{"compound": "SrO2", "system": "(100)-oriented slab, thickness: approx. 10 Å", "method": "optB86b-vdW", "E_vac − E_CBM [eV]": 1.99}